First-principles data

Compound, Space group, System, Functional, Remark, ¹⁷O principal hyperfine coupling constant (smallest in magnitude) [MHz], ¹⁷O HFC principal value A_ii (second largest in magnitude) [MHz], ¹⁷O HFC principal value A_ii (greatest in magnitude) [MHz], Core spin-polarisation contribution to A_iso(¹⁷O) [MHz]
theta-alumina, C2/m, "(F_O + N_O) complex, charge +1, spin 1/2, on the O site with 3 Al at a mean 1.83 Å and the O site with 3 Al at a mean 1.79 Å, about C1 symmetry, nucleus: O with 3 Al at 1.76 to 1.90 Å, 2.62 Å from the atom with the most spin", hybrid DFT (HSE06), -, -12.1, -12.2, -41.5, 7.75
beta-gallium oxide, -, "(Be_Ga + Ti_Ga) complex, charge +1, spin 1/2, on the Ga site with 4 O at a mean 1.84 Å and the Ga site with 6 O at a mean 2.00 Å, about Cs symmetry, nucleus: O with 1 Be at 1.92 Å and 2 Ga at 2.10 Å, with the most spin", hybrid DFT (HSE06), -, 81.1, 82.0, -318, 114
β-silicon nitride, P6_3/m, "(Hf_Si + O_i) complex, charge -1, spin 1/2, about C1 symmetry, nucleus: O with 1 Si at 1.79 Å, 1 Hf at 2.04 Å and 1 N at 2.06 Å, part of the defect and with the most spin", hybrid DFT (HSE06), this charge is never the stable one, 41.2, 42.4, -201, 70.4
c-indium oxide, -, "(Hf_In + O_i) complex, charge 0, spin 1/2, on the In site with 6 O at a mean 2.19 Å, about C1 symmetry, nucleus: O with 1 Hf at 2.01 Å, 1 O at 2.09 Å and 1 In at 2.10 Å, part of the defect and with the most spin", hybrid DFT (HSE06), this charge is never the stable one, 44.3, 44.8, -233, 80.4
cubic yttrium oxide, Ia-3, "(Ge_Y + Ge_Y) complex, charge +1, spin 1/2, on the Y site with 6 O at a mean 2.28 Å and the Y site with 6 O at a mean 2.28 Å, about C1 symmetry, nucleus: O with 3 Y at 2.17 to 2.23 Å, 2.59 Å from the atom with the most spin", hybrid DFT (HSE06), this charge is never the stable one, -30.3, -30.4, -58.7, 7.36
HfZrO4, Pc, "Al on Zr's site next to interstitial H, polar orthorhombic phase, Hf and Zr in alternate (001) planes, charge +1, spin 1/2, about C1 symmetry, nucleus: O with 2 Zr at 2.09 to 2.21 Å, 1 Hf at 2.19 Å and 1 O at 2.28 Å, 2.28 Å from the atom with the most spin", hybrid DFT (HSE06), "a lower, rearranged state exists", 0.24, -0.91, -165, 47.3
monoclinic hafnium oxide, -, "(Lu_Hf + Sc_Hf) complex, charge -1, spin 1/2, about C1 symmetry, nucleus: O with 3 Hf at 2.04 to 2.19 Å, 2.71 Å from the atom with the most spin", hybrid DFT (HSE06), this charge is never the stable one, -1.83, -2.27, -28.7, 7.38
wurtzite zinc oxide, -, "(Cu_Zn + Li_i) complex, charge +1, spin 1/2, about C1 symmetry, nucleus: O with 4 Zn at 1.96 to 1.98 Å, 4.79 Å from the atom with the most spin", hybrid DFT (HSE06), -, -0.57, -0.61, -2.27, 0.40
tetragonal germanium dioxide, -, "point defect Ag_Ge, charge 0, spin 1/2, about D2h symmetry, nucleus: O with 2 Ge at 1.86 to 1.90 Å and 1 Ag at 1.97 Å, 1.97 Å from the atom with the most spin, mean of 4 alike", hybrid DFT (HSE06), -, -11.4, -11.6, -33.3, 5.41
B1 magnesium oxide, -, "(Na_Mg + V_O) complex, charge 0, spin 1/2, about C4v symmetry, nucleus: O with 5 Mg at 2.02 to 2.11 Å and 1 Na at 2.21 Å, 4.8 Å from the atom with the most spin, mean of 4 alike", hybrid DFT (HSE06), -, -6.89, -6.90, -12.5, 1.27
monoclinic zirconia, -, "(Al_Zr + H_i) complex, charge +1, spin 1/2, about C1 symmetry, nucleus: O with 1 Al at 1.98 Å and 3 Zr at 2.22 to 2.70 Å, 2.47 Å from the atom with the most spin", hybrid DFT (HSE06), "a lower, rearranged state exists", -1.52, -1.67, -61.6, 17.0
alpha-quartz silica, P3_221, "point defect Os_Si, charge -1, spin 3/2, about C2 symmetry, nucleus: O with 2 Si at 1.60 to 1.62 Å, 4.36 Å from the atom with the most spin, mean of 2 alike", hybrid DFT (HSE06), -, -0.25, -0.30, -0.74, 0.03
rutile SnO2, P42/mnm, "Tc on Sn's site, charge +2, spin 1/2, about D2h symmetry, nucleus: O with 3 Sn at 2.04 to 2.10 Å, 3.78 Å from the atom with the most spin, mean of 4 alike", hybrid DFT (HSE06), -, -4.65, -4.70, -10.2, 1.29
HfSiO4 (hafnium silicate), I4_1/amd, "point defect Bi_Hf, charge 0, spin 1/2, about D2d symmetry, nucleus: O with 1 Si at 1.62 Å and 2 Hf at 2.09 to 2.29 Å, 4.57 Å from the atom with the most spin, mean of 4 alike", hybrid DFT (HSE06), -, -3.13, -3.16, -11.3, 2.13
hexagonal lanthanum oxide, -, "point defect Co_La, charge 0, spin 2, about Cs symmetry, nucleus: O with 1 Co at 1.95 Å and 3 La at 2.35 to 2.36 Å, 1.95 Å from the atom with the most spin", hybrid DFT (HSE06), -, -6.03, -11.4, -23.7, 5.87